BeMgCsI5 [No. 1] / MS2 (remark: doubtful: it includes the strain energy of another functional's geometry) / E_form -1.17 eV per atom
1T-TiS2 [P-3m1] / rVV10 / lowest zone-center optical phonon frequency (negative if imaginary) 106.0 cm-1
Ru5CoTa2 [No. 139], at 6 GPa / OFR2 / average DOS within approximately ±0.2 eV of the Fermi level 1.059 states/eV per atom
MgCN2 (magnesium cyanamide) [No. 166], +2.25% shear strain between [11-20] and [1-100] / AM05 / E_strained − E_unstrained 0.890 meV per atom / shear stress τ 1.137 GPa
CrTa3 [No. 123] / r2SCAN (remark: doubtful: a missing or small moment may come from starting with too little spin, or none) / bulk modulus B_0 211 GPa
W5Nb2 [No. 166] / PET-MAD-S 1.6 (machine-learned potential) (remark: without LO-TO splitting) / ω_max(Γ) 219 cm-1
Mo5NbTi2 [No. 12] / HSE06 / E_form -0.06 eV per atom
Al5Cu [No. 164] / HSE06 / theoretical band gap 0.00 eV
SnPb4Te5 [No. 12] / LDA / atomic volume 31.8 Å3/atom
ZnMn4S2Te3 [R3m] / HSE06 / net spin moment 2.00 Bohr magnetons per atom
NiFe2Ta [No. 123], at 2.5 GPa / PET-OMat-S (machine-learned potential) (remark: without LO-TO splitting) / ω_max(Γ) 271 cm-1
RhIrBaO6 [No. 149], -1% uniaxial strain along [0001] / HISS+SOC / E_strained − E_unstrained 0.434 meV per atom / applied uniaxial stress (σ > 0 for tension) -0.935 GPa
PbSnSe4O12 [No. 2] / MACE-MPA-0 (machine-learned potential) / E_form -1.09 eV per atom
KMgCuSe2 [P2/c] / r2SCAN (remark: without LO-TO splitting) / ω_max(Γ) 329 cm-1
Lu3LaO6 [No. 31], +2% biaxial strain in the (100) plane / SevenNet-0 (machine-learned potential) / E_strained − E_unstrained 8.038 meV per atom / mean in-plane stress σ_∥ (positive = tensile) 4.932 GPa
VLiZnO4 [No. 63], at 5 GPa / r2SCAN / atomic volume 10.3 Å3/atom